- S at the Σ11 (113)[1-10] symmetric tilt grain boundary in fcc Cu, substituting for Cu, 3.14 solute atoms per nm²: PBEsol + Landauer transport (remark: the same calculation in r2SCAN missed its lab check on pure metals' clean boundaries; may not be converged) solute contribution to the specific grain boundary resistance 0.392 fΩ m², RA 0.457 fΩ m², mean electron reflection probability 34.1 %, Landauer conductance per unit area 0.7473 ×10¹⁵ S/m²
- SiH2I2 adsorbed on Si(100)-(2×1), with one F on each dimer atom, coverage 0.85 per nm², intact: HSE06-D3//r²SCAN+rVV10 (remark: not checked against measurements; at best metastable, as a reacted form is lower in r2SCAN+rVV10) E_ads (negative for stable adsorption) -0.46 eV
- gas-phase reaction SiMe3(OMe) + H2O → SiMe3(OH) + MeOH: transition-state theory on ωB97M-V//PBE0-D3(BJ) (remark: not checked against measurements; the barrier from the reactants' complex may be much higher) log10 of the pseudo-first-order rate constant in s⁻¹ at 100 Pa of co-reactant and 200 °C -11.7, log10 of the pseudo-first-order rate constant in s⁻¹ at 100 Pa of co-reactant and 300 °C -9.4, log10 of the pseudo-first-order rate constant in s⁻¹ at 100 Pa of co-reactant and 400 °C -7.7
- Al7BN8 [Cm], Hf on Al's site, an ordered alloy, on the 4b site with 4 N neighbours at a mean 1.90 Å, with the pure elements as reservoirs: hybrid DFT (HSE06) (remark: a lower state may be missing; a hybrid suits this metal reservoir poorly; not checked against measurements) formation energy with the Fermi level at midgap 0.55 eV, defect charge state q (E_F at midgap) 1 e, charge-state +1 formation energy (E_F at the VB maximum) -1.98 eV, charge-state 0 formation energy (E_F at the VB maximum) 1.76 eV, charge-state -1 formation energy (E_F at the VB maximum) 5.84 eV
- amorphous Si2N2O (1.7 NH2/nm², 3.4 OH/nm², 3.4 NH/nm²), reaction Hf(NMe2)4 → HfC8H24N4(H)* (in which the surface's O-H bond parts, with what it took from the surface in brackets; Hf(NMe2)4 = tetrakis(dimethylamido)hafnium), supercell area of 1.18 nm²: ωB97M-V//r²SCAN+rVV10 (remark: r2SCAN+rVV10 missed its lab check on barriers; from a constrained structure, not a true saddle; its edge-sharing tetrahedra may be unusually reactive; one patch of a glass that a learned potential made; the slab has a lower form) transition-state level, with the zero of energy at the separated reactants -1.78 eV
- In-Ga-Zn oxide (amorphous, 3:1:1 metal atomic ratio), O atom (neighbours Zn at 2.18 Å (which has 5 O), In at 2.18 Å (5 O), In at 2.19 Å (6 O), In at 2.41 Å (5 O); 3.36 Å from the defect) at an O vacancy holding one H (charge -1; as H on metal; the missing O was bonded to 3 In and 1 Ga; nearest metals Ga at 1.4 Å, In at 2.0 Å, In at 2.5 Å, In at 3.6 Å and Ga at 3.9 Å): DFT (r2SCAN) (remark: such values missed their lab check; a learned potential made the glass; metals trap two of the electrons, and in HSE06 such forms are almost never as stable as charge +1) ¹⁷O NMR quadrupolar coupling parameter C_Q -2.88 MHz, asymmetry parameter η of the electric field gradient tensor 0.21
- clean Si(001)-2×1, with one As atom in the nearest like top site that isn't bonded to the site, reaction PH3(g) → PH2* + H* (dissociative adsorption) at the two atoms of one dimer (bare Si and bare Si), 2.36 nm² cell: rev-vdW-DF2//r²SCAN+rVV10 (remark: r2SCAN+rVV10 missed its lab check on barriers) ΔE‡ measured from the infinitely separated reactants -0.42 eV, backward reaction barrier 1.78 eV
- α-cristobalite SiO2(101) surface with 4.9 single silanol groups/nm², reaction O-SiH2I* + H → O-SiHI* + H2 (hydrogen abstraction by a radical; following O-H* + SiH2I2 → O-SiH2I* + HI; the grafted Si is bonded to one O of the surface), simulation cell of area 1.63 nm²: RPBE//r²SCAN+rVV10 (remark: not checked against measurements) ΔE_rxn (separated reactants → separated products) -0.86 eV, ΔE_rxn from separated reactants to products still adsorbed on the surface -0.84 eV, desorption energy of the gas-phase product -0.02 eV
- low-density amorphous InGaZnO4 (5.24 g/cm³), O atom (of a hydroxyl; neighbours In at 2.12 Å (which has 6 O), In at 2.22 Å (5 O); H at 0.974 Å; 0.97 Å from the defect) at interstitial H (charge -1; as a hydroxyl; nearest metals In at 2.4 Å, In at 2.5 Å, Zn at 2.6 Å, Zn at 2.8 Å and Ga at 3.1 Å): DFT (r2SCAN) (remark: such values missed their lab check; a learned potential made the glass; metals trap two of the electrons, and in HSE06 such forms are almost never as stable as charge +1; includes a lasting rearrangement of the glass; the sign means little, as η is near 1) ¹⁷O NMR quadrupolar coupling parameter C_Q 5.87 MHz, asymmetry parameter η of the electric field gradient tensor 0.76
- WC [No. 187], freestanding [0001]-oriented nanowire, 1.06 nm in diameter,, W12C12 per period, 24 atoms in total: DFT (r2SCAN) (remark: this method missed its lab check on elements' work functions; magnetic here, unlike the bulk, perhaps spuriously) work function 4.94 eV
- the reaction Ti(CH3CH(CH3)O)* + H* → Ti* + CH3CH(CH3)OH* on Al-terminated γ-TiAl(110): rev-vdW-DF2 (remark: the saddle is only one stage's, and another may be higher; DFT didn't follow the whole path) Ti-O bond length in the transition state (breaking bond) 3.45 Å, length of the forming O-H bond in the transition state 0.99 Å, TS imaginary mode frequency with a frozen slab (absolute value) 59 1/cm, net adsorbate charge at the transition state from Bader analysis 0.42 e, ZPE correction to E_a,fwd 0.10 eV
- amorphous In-Ga oxide (In:Ga = 1:2), In atom (bonded to 6 O at 2.12 to 2.29 Å), defect-free, quenched sample 2: r²SCAN with semicore states (remark: such values missed their lab check, which had only other elements; a learned potential made the glass) quadrupole coupling constant C_Q of ¹¹⁵In 222 MHz
- fluorinated monoclinic ZrO2(001), with 7.5 bridging F per nm², recoil ejection of O from the surface, O knocked outward at 0° to the surface normal, starting 0.22 Å below the highest atom, 2 O-Zr bonds to the substrate, 1.07 nm² supercell at 0 K: PBEsol on r²SCAN geometries (remark: not checked against measurements) energy to remove a neutral O atom to infinity without relaxation 9.79 eV
- the gas-phase reaction IrH(CO)4 → Ir(CO)4 + H: RPBE//PBE0-D3(BJ) (remark: not checked against measurements) reaction enthalpy Δ_rH at T = 298 K 274.0 kJ mol⁻¹
- a free-standing (110) film of 8 cation layers cut from polar orthorhombic (Pca21) Hf0.5Zr0.5O2, polar axis c, Hf and Zr in alternate planes, with 3 HCl taken up on each face per 37 Å² cell: r²SCAN+rVV10 (remark: not checked against measurements) avg. M–OH bond length (surface OH, bound to 3 cations) 2.25 Å, average Bader charge per surface OH group with 3 cation neighbors -0.69 e, average M–H2O bond length for surface H2O coordinated to 1 cation 2.19 Å, mean QTAIM charge of surface H2O with 1 nearest-neighbour cation -0.01 e
- gaseous Fe(CO)(NO)2, name: carbonyldinitrosyliron: binary-encounter-Bethe (BEB) theory on Hartree-Fock orbitals with an ωB97M-V threshold (remark: not checked against measurements; its ionization threshold is unsure; Hartree-Fock's electronic state may differ from DFT's; spin-contaminated) maximum total electron ionization cross section σ_max 10.5 Å², electron energy at the ionization cross section maximum 104 eV
- bare Co(0001), C atom (in C2H5S; bonded to 3 H and C) of the adsorbed product of the step EtSH → SEt* + H* (EtSH dissociates at a bond to H), coverage 1.19 per nm²: r²SCAN ΔSCF on r²SCAN+rVV10 geometries (remark: not checked against measurements; the product may have lower forms) initial-state part of the C 1s shift (relative to C bonded to 3 H and C in gaseous EtSH, after adding the adsorbate-free surface's work function) 1.15 eV
- reaction Rh(hfac)(CO)2* + O* → Rh(CF3C(O)CC(CF3)O)(CO)2* + OH* on Rh(211), hfac: hexafluoroacetylacetonate: r²SCAN+rVV10//rev-vdW-DF2 (remark: this method puts whole depositions too far uphill; the slab's lower magnetic state isn't used) surface reaction energy ΔE, each adsorbate in its own cell -0.23 eV
- (32-54) twin boundary in hexagonal close-packed ruthenium: LAK + Landauer transport (remark: the same calculation in r2SCAN missed its lab check) RA 0.634 fΩ m², mean electron reflection probability 51.0 %, Landauer conductance per unit area 0.8050 ×10¹⁵ S/m²
- perovskite NdAlO3, stress-free, space group Pnma, pseudocubic axes a ≤ b ≤ c: DFT-PBEsol (remark: the same calculation in r2SCAN+rVV10 missed its lab check; functionals give different space groups) a-axis soft-mode frequency 194 1/cm, soft-mode frequency along the b axis 168 1/cm, soft phonon frequency for polarization along c 168 1/cm, soft-mode fraction of the ionic dielectric constant along a 0.70, fractional soft-mode contribution to ε_ion along b 0.46, relative weight of the soft mode in the phonon part of the permittivity (E ∥ c) 0.46
- wurtzite GaN co-doped with Mg (25% of cation sites) and Hf (25% of cation sites), stress-free, Ga24Mg12Hf12N48 SQS supercell, one configuration: DFT (LDA) (remark: not checked against measurements) cell parameter a 3.312 Å, unit-cell edge c 5.141 Å
- the second transition state in the aqueous cleavage of the Si-Ge bond of SiH2(OH)-Ge(GeH3)3 (a cluster model of SiGe) by F⁻, 3 further explicit waters, etchant at 1 mol/L, associative path; at this point: Si-Ge breaks: ωB97M-V/SMD//B3LYP-D4 bond order (Wiberg) of the Si–Ge linkage to the departing fragment 0.50, IAO-derived charge of the silicon center 1.25 e, IAO-derived partial atomic charge on the Ge being displaced -0.28 e
- the gas-phase dissociative ionization e⁻ + ZrClBr3 → ZrBr3 + Cl⁺ + 2 e⁻: CCSD(T)//ωB97X-D3(BJ) (remark: not checked against measurements) thermochemical threshold E_th(0 K) 17.77 eV
- HfCl4 adsorbed on GaN(0001) with 3/4 ML F (three F per four top Ga atoms), 0.95 intact molecules per nm²: rev-vdW-DF2//r²SCAN+rVV10 (remark: not checked against measurements; the slab has an unscreened polarization field; a bond of the surface opens) E_ads (negative for stable adsorption) -2.46 eV